First-principles data

r2SCAN ΔSCF on r2SCAN+rVV10 geometries gives a surface Ni atom (bonded to 4 Si, and to Cl of the adsorbate; 0.2 Å above the adsorbate-free surface's top heavy atom) beside reacted TaCl5 (split into Cl3Ta (on Ni and Si) and 2 × Cl (on Si)) on bare NiSi(010), in the setting Pnma, whose b is the shortest axis (coverage 0.89 per nm²) (remark: its lab check passed, but had no case like this; the thin slab distorts; the surface is metastable, as it has a lower form; other products may be lower) a Ni 2p3/2 CLS relative to the substrate component of -0.85 eV, a ΔBE_initial(Ni 2p3/2) vs. substrate peak of -0.80 eV and a final-state relaxation term in BE(Ni 2p3/2) − BE(substrate Ni 2p3/2) of -0.05 eV.